Computed values

According to r²SCAN, Be2Zn3SSe4 (R3m, rhombohedral) has a volume of 19.9 Å³/atom. According to r²SCAN+D3(BJ), N2Se3O2 (C2/c, monoclinic) has a lowest optical phonon at the zone centre (negative if imaginary) of 35.52 cm⁻¹.